Calculated properties

Neutral antisite molybdenum on the titanium sublattice in Ti₂MoAu [P4/mmm] (32-atom simulation cell, with respect to the elemental phases) was studied in HSE06 (remark: doubtful: it includes the strain energy of another functional's geometry), where its E_f equals 1.1 eV. The (10-10) face of Mn [P6₃/mmc] (film 8.5 angstroms in thickness) was studied in PBEsol (remark: doubtful), where its density of states within about 0.2 eV of the Fermi energy equals 1.175 states/eV per atom, its spin polarization near the Fermi level equals 5.03 % and its highest spin moment of any atom equals 2.250 μ_B. A neutral Ti vacancy in Ti2RhPtGa2 [P-6m2] (36-atom cell) was studied in OFR2, where its density of states within about 0.4 eV of the Fermi energy equals 0.657 states/eV per atom. Cu₅Zn₄Sn [P4/mmm] was studied in HSE06, where its mean atomic volume equals 14 A^3/atom. Within PBEsol, BaSr₃Ge₂As₄ [P2₁] is found to have a median photon energy of the optical transitions of 2.740 eV and a mixing enthalpy with respect to P21/c Ba₂GeAs₂ and P21/c Sr₂GeAs₂ of 6.036 meV/atom. Within SCAN+rVV10, tantalum on the titanium site in TiAl₇ [P2/m] (1/4 substitution) (remark: doubtful: it includes the strain energy of another functional's geometry) is found to have an energy of substitution of 0.4 eV. Within TM, the (0 1 0) face of CsZnAs [C2/m] (film 8.3 angstroms in thickness) is found to have a conduction band minimum below the vacuum level of 1.6 eV. Within optPBE-vdW, a neutral native nitrogen interstitial in Cr₃NbTi₂N₆ [P3m1] (48 atoms per supercell) is found to have a density of states within about 0.4 eV of the Fermi energy of 0.444 states/eV per atom, a spin polarization near the Fermi level of 16.47 %, a M_tot per cell of 29.06 μ_B and a highest spin moment of any atom of 2.465 μ_B. Within BEEF-vdW, Ta₅GaB₂ [Fmmm] is found to have a density of states within about 0.4 eV of the Fermi energy of 0.478 states/eV per atom. Within PBEsol, Cu12AlAg3 [Immm] (remark: doubtful: it relaxed to a cell whose proportions differ from the given one's by over 8%) is found to have a mean atomic volume of 13 A^3/atom. Within BLYP, the (100) surface of W2IrRh [I4/mmm] (7.7 Å film) is found to have a WF of 4.0 eV. Within SevenNet-0 (machine-learned potential), platinum on the cobalt site in Fe₂CoSn₃ [Cmmm] (1/6 substitution) is found to have an energy of substitution of -0.5 eV. The (1 0 0) face of Rb₂SrSnTe₄ [I-42m] (film 13.0 angstroms in thickness) was studied in PBEsol, where its surface formation energy equals 0.2 J/m^2. Within r2SCAN+rVV10, copper on the palladium site in MnPdO₄ [P2₁/c] (1/6 substitution) (remark: doubtful: the moment doesn't fit the electron count, so bands are partly filled on this k-mesh) is found to have a calculated HOMO-LUMO gap of 0.000 eV. A neutral phosphorus vacancy (site 3 of 3) in Ga₅AlP₃Sb₃ [Pmm2] (24 atoms per supercell) was studied in HSE06 (remark: doubtful), where its M_tot per cell equals 0.000 μ_B and its highest spin moment of any atom equals 0.000 μ_B. Li substituting for Ti (6-fold site) in Ti3C2Si [P63/mmc] (16.7% Li) was studied in WC, where its density of states within about 0.4 eV of the Fermi energy equals 0.335 states/eV per atom. Vanadium on the hafnium site in HfAsP [P4/nmm] (1/8 substitution) was studied in r²SCAN, where its density of states within about 0.4 eV of the Fermi energy equals 0.307 states/eV per atom. Within PET-OMat-S (machine-learned potential), the (1 1 0) face of PuRu [Pm-3m] (film 7.0 angstroms in thickness) is found to have a surface formation energy of 1.0 J/m^2. Within HSE06, the (11-20) surface of K2Na2HgAs2 [R-3m] (5.3 Å film) is found to have a conduction band minimum below the vacuum level of 1.9 eV. Within vdW-DF-C09, the (1 0 0) face of LaRh₂SbAs [P4/nmm] (film 4.4 angstroms in thickness) (remark: doubtful: it includes the strain energy of another functional's geometry) is found to have a surface formation energy of 1.2 J/m^2. Within LDA, KReF₆ [Fm-3m] is found to have a magnetization M of 0.2 μB per atom. Within PET-MAD-S 1.6 (machine-learned potential), the (11-20) face of Mg₂Cd₃SSe₄ [R3m] (film 4.2 angstroms in thickness) is found to have a surface formation energy of 0.4 J/m^2. Within r²SCAN, Mg3GaSn4 [Pmmm] (remark: doubtful: the k-mesh, or the interpolation on it, may be too coarse) is found to have an a-axis length of 4.302 Å, a unit-cell parameter b of 4.391 Å and a length of lattice vector c of 9.875 Å. Within r2SCAN+SOC, Hf₄GaSnN₂ [P-6m2] is found to have a density of states within about 0.4 eV of the Fermi energy of 0.338 states/eV per atom.